Computed values

- Si(100)-(2×1):H with H–Si–Si–H dimers, surface Si atom (bonded to 3 Si, and to Cu of the adsorbate; 0.1 Å below the adsorbate-free surface's top heavy atom) beside the adsorbed product of the step Si-H* + Cu(dmap)2 → Si-Cu(dmap)* + Hdmap (dmap = 1-dimethylamino-2-propoxo), coverage 0.85 per nm²: r2SCAN ΔSCF on r2SCAN+rVV10 geometries (remark: its lab check passed, but had no case like this; the product may have lower forms) Si 2p3/2 binding energy (referenced to the vacuum level of the adsorbate-free surface, calibrated to one measured line) 103.65 eV, Si 2p3/2 relative binding energy (substrate line set to zero) -0.20 eV, initial-state component of the Si 2p3/2 binding energy shift with respect to the substrate line -0.10 eV, ΔBE_final(Si 2p3/2) vs. substrate peak -0.10 eV
- clean β-Si3N4(0001) slab, Si atom (in C6H18N3Si; bonded to H and 3 N, and to N of the surface) of reacted SiH(NMe2)3 (split into C6H18N3Si (on N and Si) and H (on N)), coverage 0.67 per nm²: PBEsol ΔSCF on r2SCAN+rVV10 geometries (remark: its lab check passed, but had no case like this; the surface is metastable, as it has a lower form; other products may be lower) Si 2p3/2 binding energy (referenced to the vacuum level of the adsorbate-free surface, calibrated to one measured line) 107.29 eV, Si 2p3/2 relative binding energy (substrate line set to zero) 0.57 eV
- dimer-reconstructed Si0.5Ge0.5(100) bearing OH on Si and H on Ge in all dimers, in an alternating left-right pattern along the row, surface Si atom (bonded to Si and 2 Ge, and to Si of the adsorbate; 1.6 Å below the adsorbate-free surface's top heavy atom) beside reacted Si2H6 (split into SiH3 (on Si) and H4OSi (with OH from the slab, with no bond to the surface)), coverage 0.82 per nm²: HSE06 ΔSCF on r2SCAN+rVV10 geometries (remark: its lab check passed, but had no case like this; one random arrangement of the alloy; other products may be lower) Si 2p3/2 binding energy (referenced to the vacuum level of the adsorbate-free surface, calibrated to one measured line) 103.78 eV, Si 2p3/2 relative binding energy (substrate line set to zero) 0.05 eV